Formula, System, Functional, Remark, Result
elementary step Ir(acac)3* → Ir(acac)2* + acac* on Ir(111) with 1.9 acac nm⁻² preadsorbed, "1.61 nm² cell, acac: acetylacetonate", rev-vdW-DF2, "this method missed its lab check on clean surfaces' barriers; an adsorbed state may be short-lived; the barrier may be too high, as the path starts above the reactants' lowest state; DFT didn't follow the whole path", activation barrier from the adsorbed reactant 2.05 eV
the reaction Rh(hfac)(CO)2* → Rh(CO)2* + hfac* on Rh(211) precovered with 5.6 CH3 per nm², "1.78 nm² cell, hfac: hexafluoroacetylacetonate", r²SCAN+rVV10//rev-vdW-DF2, "the same calculation in rev-vdW-DF2 missed its lab check on clean surfaces' barriers; a lower path may have been missed; only an estimate, as no saddle converged; the slab's lower magnetic state isn't used; DFT didn't follow the whole path", activation barrier from the adsorbed reactant 0.61 eV; energy of the transition state relative to the gas-phase reactant -2.05 eV